Calculated properties

Sr2LuRuO6 double perovskite; DFT (r2SCAN); modulus of rigidity 78.6 GPa; tensile modulus 202 GPa; transverse contraction ratio 0.28; crystallographic density Dx 6.81 g/cm3; B 156 GPa; elastic anisotropy (universal index) 0.21
Cs2PdF6 [Fm-3m]; hybrid DFT (HSE06); calculated direct gap Eg^dir 4.68 eV; calculated SOC-corrected band gap 4.50 eV